| Compound | Space group | System | Functional | Remark | Result |
|---|---|---|---|---|---|
| Zr2PdAl(1 1 0) slab | P4/mmm | thickness t = 10.6 Å | HSE12s | doubtful: it includes the strain energy of another functional's geometry | surface energy 1.62 J m⁻² |
| In2Ga2Al3As7 | Cm | Cd substituting for Al (site 3 of 3), 1 in 9 | SevenNet-l3i5 (machine-learned potential) | - | substitutional energy 0.71 eV |
| Pd3Al | I4/mcm | neutral C interstitial, 32 atoms per supercell | r2SCAN+SOC | - | DOS within ~0.4 eV of EF 0.367 states/eV per atom |
| Sc4Rh2CoNi | C2/m | - | DFT-LDA | - | DOS within ~0.4 eV of EF 0.600 states/eV per atom |
| HfZr2Tl6Ga3 | Fmmm | - | DFT (PBEsol) | - | longitudinal wave speed cL in a polycrystal 3.481 km s⁻¹; aggregate shear-wave velocity VS 1.912 km s⁻¹; Debye temperature derived from elastic moduli 229.2 K |
| Rb2NiBi2 | Cmcm | - | r2SCAN meta-GGA | - | volume 36.1 Å^3/atom |
| AuTlBr4 | C2/m | Ga-for-Tl substitution, x_Ga = 20% | HSE06 hybrid DFT | - | calculated largest eigenvalue gap in the neighborhood of the Fermi level 1.488 eV; calculated E_gap (HOMO-LUMO) 1.488 eV |
| InAl3P2As2 | P1 | Si substituting for P (next to 3 Al and 1 In), 1 in 12 | r2SCAN meta-GGA | - | unit-cell parameter a 4.013 Å; b 6.978 Å; cell length c 6.970 Å; average bond length at the dopant site (4 nearest neighbors) 2.463 Å; atomic volume change ΔΩ/Ω0 0.438 % |
| MgZnS2 | Cm | - | DFT (PBEsol) | - | me* 0.21 m_0 |
| TiNiCu2 | P4/nmm | - | DFT (PBEsol) | - | lowest zone-centre optic mode frequency (negative when imaginary) 95.77 cm-1 |
| V8AlGe2 | C2/m | (001) surface, 16.8 Å film | HSE06 hybrid DFT | doubtful: a missing or small moment may come from starting with too little spin, or none | work function 3.69 eV |
| Co3Ga | Fm-3m | Pd-for-Co substitution (next to 8 Co), 1 of 24 replaced | r2SCAN meta-GGA | - | DOS within ~0.4 eV of EF 0.869 states/eV per atom; spin polarisation near the Fermi level -64.38 %; total spin moment per cell 37.91 μ_B; maximum local spin moment 2.115 μ_B |